Computed values

When the reaction [C2H3O2]* + RuCp2 → C5H5* + [C2H3O2]Ru(C5H5) (RuCp2 = bis(cyclopentadienyl)ruthenium) at a full inhibitor layer of acetic acid (bound by AcOH + NH2* → C2H3O2* + NH3; 4.3 per nm²) on amorphous Si3N4 with 4.3 NH2 and 4.3 NH per nm² (1.16 nm² cell) is calculated with rev-vdW-DF2//r2SCAN+rVV10 (remark: not checked against measurements; from a constrained structure, not a true saddle; its edge-sharing tetrahedra may be unusually reactive; one patch of a glass that a learned potential made; the slab has a lower form), the energy of the transition state with respect to the separated reactants is 4.16 eV and the barrier height measured from the adsorbed state is 4.83 eV.
We ran optB88-vdW//r2SCAN+rVV10 on the reaction HfCl4 → HfCl3* + Cl* at a full inhibitor layer of butylamine (bound by BuNH2 → C4H10N* + ½ H2; 6.1 per nm²), less one molecule per cell, on clean (110) surface of tungsten (1.48 nm² periodic slab model) (remark: not checked against measurements; from a constrained structure, not a true saddle; the inhibitors move aside, over an unknown barrier; the top may be a constrained point on the way into the layer) and found that its energy of the transition state with respect to the separated reactants is 1.59 eV and its increase in TS energy caused by the inhibitor, relative to the uninhibited surface, each at its best site is 4.04 eV.
When the reaction MoF6 → MoF5* + F* at a full inhibitor layer of trimethoxy(propyl)silane (bound by Si(nPr)(OMe)3 + H* → SiC5H13O2* + CH4O; 2.8 per nm²) on amorphous SiO2 with 4.1 OH per nm² (1.45 nm² cell) is calculated with rev-vdW-DF2//r2SCAN+rVV10 (remark: not checked against measurements; an inhibitor lifts off the surface, over an unknown barrier; an unconfirmed saddle; includes a rearrangement of the surface; one patch of a glass that a learned potential made; the slab has a lower form), the energy of the transition state with respect to the separated reactants is 1.45 eV and the barrier height measured from the adsorbed state is 1.66 eV.
When the reaction [C4H10O3P]H* + RuCp2 → [C4H10O3P]Ru(C5H5)* + CpH (RuCp2 = bis(cyclopentadienyl)ruthenium) at a full inhibitor layer of butylphosphonic acid (bound by BuPO3H2 → PC4H10O3* + ½ H2; 5.7 per nm²), less one molecule per cell, on clean (0001) surface of ruthenium (1.57 nm² periodic slab model) is calculated with optB88-vdW//r2SCAN+rVV10 (remark: not checked against measurements; from a constrained structure, not a true saddle; the reference layer relaxed to a lower form), the energy of the transition state with respect to the separated reactants is 2.85 eV and the barrier height measured from the adsorbed state is 3.50 eV.
We ran optB88-vdW//r2SCAN+rVV10 on the reaction [C4H7O]* + Mo(cht)(CO)3 → [C4H7O]Mo(cht)(CO)2* + CO (Mo(cht)(CO)3 = tricarbonyl(cycloheptatriene)molybdenum) at a full inhibitor layer of butanal (bound by butanal → C4H7O* + ½ H2; 5.9 per nm²), less one molecule per cell, on clean (110) surface of molybdenum (1.54 nm² periodic slab model) (remark: not checked against measurements; a spectator ligand has slipped on or left its metal; an unconfirmed saddle) and found that its energy of the transition state with respect to the separated reactants is 2.19 eV and its barrier height measured from the adsorbed state is 2.99 eV.
When the reaction O-H* + HfCp(NMe2)3 → O-Hf(C5H5)(NMe2)2* + HNMe2 (HfCp(NMe2)3 = (cyclopentadienyl)tris(dimethylamido)hafnium) at a full inhibitor layer of 2,2,6,6-tetramethyl-3,5-heptanedione (enol) (bound by Hthd + OH* → C11H19O2* + H2O; 1.7 per nm²) on amorphous HfO₂ with 6.7 OH/nm² (1.19 nm² periodic slab model) is calculated with optB88-vdW//r2SCAN+rVV10 (remark: not checked against measurements; from a constrained structure, not a true saddle; one patch of a glass that a learned potential made), the energy of the transition state with respect to the separated reactants is 3.47 eV, the barrier height measured from the adsorbed state is 4.48 eV and the increase in TS energy caused by the inhibitor, relative to the uninhibited surface, each at its best site is 5.20 eV.
When the reaction CoCp2 → C10H9Co* + H* (by C-H scission; CoCp2 = bis(cyclopentadienyl)cobalt) at a full inhibitor layer of acetic acid (bound by AcOH → C2H3O2* + ½ H2; 6.7 per nm²), less one molecule per cell, on clean (111) surface of copper (1.48 nm² periodic slab model) is calculated with r2SCAN+rVV10 (remark: not checked against measurements; the inhibitors move aside, over an unknown barrier), the energy of the transition state with respect to the separated reactants is 1.12 eV, the barrier height measured from the adsorbed state is 1.93 eV, the increase in TS energy caused by the inhibitor, relative to the uninhibited surface, each at its best site is 1.25 eV and the reaction energy to the adsorbed products, relative to the separated reactants is 0.51 eV.
We ran r2SCAN+rVV10 on the reaction Mg-O + H2O → Mg-OH + H-O of one molecule with one Mg-O bond in a-MgAl₂O₄ (one 2.27 Å bond, chosen for its low-lying saddle point, between the attacked Mg (bonded to 5 O) and the leaving O (bonded to 2 Al and 2 Mg, at 86°, 89° and 127° to the bond)) (remark: barely checked against measurements; a learned potential made the glass; other bonds change too; probably about 0.2 eV too low, to judge by coupled cluster on molecules; the search is unsure in glasses with a metal) and found that its barrier height ΔE‡ relative to the infinitely separated molecule and glass is -0.33 eV.
When the reaction HfCl4 → HfCl3* + Cl* on amorphous Al₂O₃ with 7.2 OH/nm² (1.11 nm² periodic slab model) is calculated with HSE06-D3(BJ)//r2SCAN+rVV10 (remark: r2SCAN+rVV10 missed its lab check on barriers; one patch of a glass that a learned potential made; other bonds change too; the slab has a lower form), the energy of the transition state with respect to the separated reactants is -2.57 eV.
When the reaction Si-O + HF → Si-F + H-O of one molecule with one Si-O bond in BSG oxide with a 4:15 B-to-Si atomic ratio (simulation cell Si₃₀B₈O₇₂) (breaking one 1.63 Å bond picked to give a low-energy product, where the target Si has 4 bonds to O and the outgoing O has 1 to B and 1 to Si, meeting at 137°) is calculated with r2SCAN on r2SCAN+rVV10 geometries (remark: barely checked against measurements; the glass is a bond-switching model; probably about 0.2 eV too low, to judge by coupled cluster on molecules), the barrier height ΔE‡ relative to the infinitely separated molecule and glass is 0.71 eV and the activation energy relative to the molecule's lowest-energy state next to the bond is 0.85 eV.
We ran rev-vdW-DF2//r2SCAN+rVV10 on the reaction MoOCl4 → MoOCl3* + Cl* at a full inhibitor layer of aniline (bound by aniline → C6H6N* + ½ H2; 4.5 per nm²), less one molecule per cell, on clean TiN(100) (1.78 nm² periodic slab model) (remark: not checked against measurements) and found that its energy of the transition state with respect to the separated reactants is -2.83 eV, its barrier height measured from the adsorbed state is 0.75 eV, its increase in TS energy caused by the inhibitor, relative to the uninhibited surface, each at its best site is 1.64 eV and its reaction energy to the adsorbed products, relative to the separated reactants is -2.98 eV.
We ran rev-vdW-DF2//r2SCAN+rVV10 on the reaction BH3(g) → BH2* + H* (dissociative adsorption; BH2 goes to the As atom and H to the Si atom) at the two atoms of one dimer (bare Si and bare As) on unpassivated, adsorbate-free Si(001) surface, 2×1 (2.36 nm² simulation cell) (remark: r2SCAN+rVV10 missed its lab check on barriers; a barrierless path may exist; a higher saddle may lie on the way; the saddle may be that of another motion) and found that its ETS − E(separated reactants) is -0.94 eV.